According to r2SCAN meta-GGA, ZrVAs in I4/mmm, No. 139 has an absorption of a small sphere in water (400 to 700 nm) of 15 μm²/μm³ and an absorption of a small sphere in water (700 to 1350 nm) of 4.5 μm²/μm³.
At the r2SCAN meta-GGA level, Ta₃Nb₂W₄ in C2/m, No. 12 shows a width of hyperbolic range of 0.00 eV and a mean interband ε2 from 800 to 2500 nm of 36.
At the r2SCAN meta-GGA level, Sr₄Hf₃TiO₁₂ in P1̄, No. 2 shows an electron density of states mass of 1.9 m_e, an effective density of conduction states at 300 K of 6.8e+19 per cm³, a distance to the next conduction band of 0.28 eV, a hole mass of 3.0 m_e, a hole density of states mass of 6.3 m_e and an effective density of valence states at 300 K of 3.9e+20 per cm³.
According to r2SCAN meta-GGA, Nd₃Mn₄Sn₄ in Immm, No. 71 has an elastic constant (C11) of 135 GPa, an elastic constant (C12) of 51.4 GPa, an elastic constant (C13) of 37.6 GPa, an elastic constant (C22) of 110 GPa, an elastic constant (C23) of 33.2 GPa and an elastic constant (C33) of 145 GPa.
At the r2SCAN meta-GGA level, SrAg₃Ga₂ in C2/m, No. 12 shows an absorption of a small sphere in water (400 to 700 nm) of 33 μm²/μm³ and an absorption of a small sphere in water (700 to 1350 nm) of 3.4 μm²/μm³.
At the r2SCAN meta-GGA level, Hf₃TiAl₈ in R3m, No. 160 shows an elastic constant (C11) of 265 GPa, an elastic constant (C12) of 54.1 GPa, an elastic constant (C13) of 58.8 GPa, an elastic constant (C33) of 262 GPa, an elastic constant (C44) of 110 GPa and an elastic constant (C14) of 6.6 GPa.
According to r²SCAN+rVV10, Na4Ac3SbS8 in R-3m has a volume of 25.8 Å³ per atom.
At the r2SCAN meta-GGA level, BaLa₂VN₄ in Cmcm, No. 63 shows a mean field temperature of 114 K, a Curie Weiss temperature of 114 K and a magnon bandwidth of 220 meV.
According to r2SCAN meta-GGA, YZr2Al in Cmcm has a mean Bader charge (Y) of 1.50 e, a mean Bader charge (Zr) of 0.20 e and a mean Bader charge (Al) of -1.91 e.
According to r2SCAN meta-GGA, Pd₆Cu₅Ga in Cmmm, No. 65 has an elastic constant (C11) of 285 GPa, an elastic constant (C12) of 82.0 GPa, an elastic constant (C13) of 157 GPa, an elastic constant (C22) of 283 GPa, an elastic constant (C23) of 157 GPa and an elastic constant (C33) of 208 GPa.
At the r²SCAN+SOC level, Ba₂MgB₂S₆ in R3̄m, No. 166 shows a r2SCAN gap with the coupling of 1.08 eV.
At the r²SCAN+U level, Ni₂Mn₃V(PO₄)₆ in P1, No. 1 shows a nearest neighbours (P–O) of 1.49 Å, a nearest neighbours (Mn–O) of 1.85 Å, a nearest neighbours (V–O) of 1.85 Å and a nearest neighbours (Ni–O) of 2.02 Å.
At the r2SCAN meta-GGA level, Ni₂Pd₁₃ in P1̄, No. 2 shows a magnetisation of 0.36 T and a spin polarisation at Fermi level of -72 %.
At the r²SCAN+SOC level, C₇H₆N₄S₃ in P2₁, No. 4 shows a valence spin splitting of 1 meV and a conduction spin splitting of 1 meV.
At the r2SCAN meta-GGA level, Pd₇Cu₂ in P3̄1m, No. 162 shows an interband ε2 (3 eV) of 9.4 and an interband ε2 (5 eV) of 5.6.
According to r²SCAN+rVV10, AuSbSe in Pmn2₁, No. 31 has a states at the Fermi level per eV per atom of its element (Au 5d) of 0.091, a states at the Fermi level per eV per atom of its element (Sb 5s) of 0.023, a states at the Fermi level per eV per atom of its element (Sb 5p) of 0.28 and a states at the Fermi level per eV per atom of its element (Se 4p) of 0.12.
At the r²SCAN+rVV10 level, K₂Cd₃Te₄ in Pnma, No. 62 shows a mean Bader charge (K) of 0.81 e, a mean Bader charge (Cd) of 0.58 e and a mean Bader charge (Te) of -0.84 e.
According to r2SCAN meta-GGA, Ag₃RhF₆ in Fmmm, No. 69 has an electron density of states mass of 0.63 m_e, an effective density of conduction states at 300 K of 1.3e+19 per cm³, a distance to the next conduction band of 1.47 eV, a hole mass of 3.0 m_e, a hole density of states mass of 3.6 m_e and an effective density of valence states at 300 K of 1.7e+20 per cm³.
At the r²SCAN shifted to the HSE06 gap level, Ho₂UO₆ in Immm, No. 71 shows a refractive index at 589 nm (along a) of 2.36, a refractive index at 589 nm (along b) of 2.35 and a refractive index at 589 nm (along c) of 2.41.
At the r2SCAN meta-GGA level, MgZrCu₂ in P6₃/mmc, No. 194 shows a states at the Fermi level of 0.52 per eV per atom.
According to r2SCAN meta-GGA, Ti₄TaIn₃ in I4/mmm, No. 139 has an energy of formation of -0.20 eV per atom.
According to r2SCAN meta-GGA, V₂Fe₃Ru₃ in R3m, No. 160 has a volume of 12.9 Å³ per atom.
At the r²SCAN+SOC level, BaCa₂SnBr₈ in P2/m, No. 10 shows a valence spin splitting of 0.00 meV, a valence spin splitting coefficient α of 0.00 eV Å, a conduction spin splitting of 0.00 meV and a conduction spin splitting coefficient α of 0.00 eV Å.
According to r2SCAN meta-GGA, AgPd₂Te₂ in C2/m, No. 12 has an elastic constant (C46) of -4.2 GPa.
According to r2SCAN meta-GGA, La₈RuAu₂C in P1̄, No. 2 has a mean Bader basin volume (La) of 30.1 Å³, a mean Bader basin volume (Ru) of 30.5 Å³, a mean Bader basin volume (Au) of 37.0 Å³ and a mean Bader basin volume (C) of 18.7 Å³.
According to r2SCAN meta-GGA, Ca8PdAg2 in C2/m has an absorption of a small sphere in water (400 to 700 nm) of 54 μm²/μm³ and an absorption of a small sphere in water (700 to 1350 nm) of 6.8 μm²/μm³.
According to r2SCAN meta-GGA, Na2AsS2 in C2/m has a colour CIELAB (L*) of 58, a colour CIELAB (a*) of 16, a colour CIELAB (b*) of 22 and a colour CIELAB (C*) of 27.
At the r2SCAN meta-GGA level, Cr₂Ni₉Sn in P4/mmm, No. 123 shows a site moments (Cr) of 2.53 μB.
According to r²SCAN+rVV10, BiXeF₉ in P1̄, No. 2 has a gap slope with pressure of -56.4 meV/GPa, a theoretical gap slope with log volume of 1.02 eV, a theoretical least direct gap slope with log volume of 1.09 eV and a hydrostatic bulk modulus of 18.2 GPa.
At the r2SCAN meta-GGA level, Mg₂Rh₄InGe in P4/mmm, No. 123 shows a mean Bader basin volume (Mg) of 5.0 Å³, a mean Bader basin volume (Rh) of 19.5 Å³, a mean Bader basin volume (In) of 15.6 Å³ and a mean Bader basin volume (Ge) of 13.8 Å³.
At the HSE06 hybrid DFT level, CaEuFeNbO6 in F-43m shows a theoretical least direct gap of 0.60 eV.
According to r2SCAN meta-GGA, Li₂PbHgF₈ in C2/m, No. 12 has an electron density of states mass of 0.83 m_e, an effective density of conduction states at 300 K of 1.9e+19 per cm³, a distance to the next conduction band of 1.98 eV, a hole mass of 3.1 m_e, a hole density of states mass of 11 m_e and an effective density of valence states at 300 K of 8.6e+20 per cm³.